We ran r2SCAN ΔSCF on r2SCAN+rVV10 geometries on a C atom (bonded to 2 H, C and Zn; C-C 1.53 Å, C-Zn 1.92 Å) of intact adsorbed ZnEt2 on fluorinated monoclinic HfO2(-111), with 18.3 F per nm² (coverage 0.76 per nm²) (remark: its lab check passed, but had no case like this; the surface is metastable, as it has a lower form; a bond of the surface opens) and found that its E_B(C 1s) (adsorbate-free surface E_vac = 0, calibrated to one experimental line) is 289.06 eV.